DFT results

[HSE06+D3(BJ)] MoTiReS6 (P3m1, #156) (remark: doubtful: the cell isn't fully relaxed): calculated bandgap = 0.00 eV
[sX-LDA] Cd2SnSSe2 (P3m1, #156): calculated bandgap = 0.16 eV
[DD-RSH-CAM] CsHSe (P-1, #2): calculated bandgap = 5.31 eV
[HSE] WNbMoAl (P4mm), on the lattice of TiNbMoAl: calculated bandgap = 0.00 eV
[PBEsol+DMFT] ordered TaW0.5Mo0.5P2 (Amm2, #38): calculated bandgap = 0.00 eV
[DD-RSH-CAM] ZrBi2SrO6 (R-3, #148): calculated bandgap = 4.71 eV
[evGW0@PBEsol] ordered Cu2ZnSiSe2.5S1.5 (P1, #1): calculated bandgap = 1.81 eV
[DD-r2SCANH] BSi2P (I-42d, #122), at 8 GPa: calculated bandgap = 0.88 eV
[HSE] ordered InAs0.2Sb0.8 (R3m, #160): calculated bandgap = 0.00 eV
[HSE] AuSnAs (R3m): calculated bandgap = 1.30 eV
[HSEsol] Mg2SeTe (R-3m), -2.4% biaxial strain in the (0001) plane, other dimensions held: calculated bandgap = 0.99 eV
[DD-r2SCANH] SbOF (R-3m, #166): calculated bandgap = 5.51 eV
[PBEsol+D3(BJ)] Li6BiSb (P4/mmm): calculated bandgap = 0.42 eV
[r²SCAN] Cd2ZnSeTe2 (C222): calculated bandgap = 0.58 eV
[r²SCAN] GaNaSe2 (P-3m1, #164): calculated bandgap = 1.20 eV
[CAM-B3LYP] NaYF4 (P4/mmm): calculated bandgap = 12.36 eV